Simulation summary

compound, system, functional, remark, initial-state O 1s binding-energy shift (relative to its element's mean in the defect-free film) [eV], initial-state O 1s binding-energy shift (relative to the same atom without the defect) [eV]
amorphous InGaZnO4, "O atom (bonded to 2 Ga and 1 Zn; to 1 Ga and 2 Zn without the defect; 3.70 Å from the defect) at interstitial H (charge +1; as a hydroxyl; nearest metals Ga at 2.3 Å, Zn at 2.4 Å, Zn at 2.6 Å, In at 2.8 Å and In at 2.8 Å)", r2SCAN, "not checked against measurements; a learned potential made the glass; includes a lasting rearrangement of the glass; without the cell's charged background, about 0.2 eV higher per unit of positive charge; with the core hole its sign may differ", 0.21, 0.50